{"formula": "bare β-Si3N4(0001)", "case": "surface Si atom (bonded to 3 N, and to N of the adsorbate; 0.4 Å below the adsorbate-free surface's top heavy atom) beside intact adsorbed N2, coverage 0.67 per nm²", "xc": "r²SCAN+rVV10", "remark": "the surface is metastable, as it has a lower form", "length of the shortest silicon–nitrogen bond [Å]": 1.61, "d_max(Si–N) [Å]": 1.77, "surface–adsorbate Si–N bond length [Å]": 2.00}